Calculated properties

Calculations on CdIn2GeN4 (I-42m) with perturbation theory (r2SCAN) yield a high-frequency dielectric constant used as input to AMSET of 7.6.

Calculations on Cu2Al2TeS3 (C2) with perturbation theory (r2SCAN) yield a high-frequency dielectric constant used as input to AMSET of 6.7.

With perturbation theory (r2SCAN), we obtain for Ca3Bi2Te6 (R-3m) a high-frequency dielectric constant used as input to AMSET of 10.9.

With perturbation theory (r2SCAN), we obtain for CaMg5O6 (C2/m) (temperature: 900, bands: hse06, carriers: electrons, doping: 19) a high-frequency dielectric constant used as input to AMSET of 3.2.

Calculations on wurtz-stannite Cu2CdSiS4 with perturbation theory (r2SCAN) yield a high-frequency dielectric constant used as input to AMSET of 6.7.

Calculations on half-Heusler YNiSb with perturbation theory (r2SCAN) yield a high-frequency dielectric constant used as input to AMSET of 16.6.

With perturbation theory (r2SCAN), we obtain for CdSnO3 (Pnma) a high-frequency dielectric constant used as input to AMSET of 4.6.

Calculations on Ag2MgSiSe3S (Cm) with perturbation theory (r2SCAN) yield a high-frequency dielectric constant used as input to AMSET of 6.0.

Calculations on BiBO3 (P21/c) with perturbation theory (r2SCAN) yield a high-frequency dielectric constant used as input to AMSET of 4.2.

With perturbation theory (r2SCAN), we obtain for K2ZnSe2 (Ibam) a high-frequency dielectric constant used as input to AMSET of 4.0.

With perturbation theory (r2SCAN), we obtain for CuGa3P2Se2 (P-4m2) (temperature: 600, bands: hse06, carriers: holes, doping: 19) a high-frequency dielectric constant used as input to AMSET of 9.4.

Calculations on corundum-type gallia with perturbation theory (r2SCAN) yield a high-frequency dielectric constant used as input to AMSET of 4.0.

With perturbation theory (r2SCAN), we obtain for 3R-molybdenum(IV) telluride (temperature: 900, bands: hse06, carriers: holes, doping: 19) a high-frequency dielectric constant used as input to AMSET of 15.5.

Calculations on Cu2InGaS4 (I-4) with perturbation theory (r2SCAN) yield a high-frequency dielectric constant used as input to AMSET of 7.9.

With perturbation theory (r2SCAN), we obtain for ZnBeTe2 (P-4m2) a high-frequency dielectric constant used as input to AMSET of 7.3.

With perturbation theory (r2SCAN), we obtain for Ag2Al2Te3Se (C2) a high-frequency dielectric constant used as input to AMSET of 7.3.

Calculations on Au2InGaO4 (P-3m1) with perturbation theory (r2SCAN) yield a high-frequency dielectric constant used as input to AMSET of 6.5.

Calculations on InAlO3 (P63/mmc) with perturbation theory (r2SCAN) yield a high-frequency dielectric constant used as input to AMSET of 3.6.

With perturbation theory (r2SCAN), we obtain for HgIn2S4 (Fd-3m) a high-frequency dielectric constant used as input to AMSET of 7.6.

Calculations on CdGaSbTe (R3m) with perturbation theory (r2SCAN) yield a high-frequency dielectric constant used as input to AMSET of 12.2.

Calculations on ScVO2(SeO3)2 (P21/c) with perturbation theory (r2SCAN) yield a high-frequency dielectric constant used as input to AMSET of 3.6.

With perturbation theory (r2SCAN), we obtain for 1T-zirconium(IV) sulfide (temperature: 600, bands: hse06, carriers: holes, doping: 19) a high-frequency dielectric constant used as input to AMSET of 8.1.

Calculations on PbLa2Te4 (C2/m) with perturbation theory (r2SCAN) yield a high-frequency dielectric constant used as input to AMSET of 9.0.

Calculations on Zn5Te4S (I-4) (temperature: 900, bands: hse06, carriers: electrons, doping: 19) with perturbation theory (r2SCAN) yield a high-frequency dielectric constant used as input to AMSET of 7.5.

With perturbation theory (r2SCAN), we obtain for SrCaP2 (P-62m) a high-frequency dielectric constant used as input to AMSET of 6.8.

Calculations on BeZnSn2As4 (I-4) (temperature: 300, bands: hse06, carriers: electrons, doping: 19) with perturbation theory (r2SCAN) yield a high-frequency dielectric constant used as input to AMSET of 12.4.

Calculations on strontium gallium sulfide (Cccm) with perturbation theory (r2SCAN) yield a high-frequency dielectric constant used as input to AMSET of 4.8.

With perturbation theory (r2SCAN), we obtain for Be2GeSiP4 (I-4) a high-frequency dielectric constant used as input to AMSET of 9.1.

With perturbation theory (r2SCAN), we obtain for alpha-magnesium pyrovanadate a high-frequency dielectric constant used as input to AMSET of 3.6.

Calculations on Pb3CdSe4 (R-3m) (temperature: 600, bands: hse06, carriers: electrons, doping: 19) with perturbation theory (r2SCAN) yield a high-frequency dielectric constant used as input to AMSET of 15.2.

With perturbation theory (r2SCAN), we obtain for BeZnSi2P4 (I-4) a high-frequency dielectric constant used as input to AMSET of 9.1.

With perturbation theory (r2SCAN), we obtain for lead thiohypodiphosphate (P21/c) a high-frequency dielectric constant used as input to AMSET of 7.2.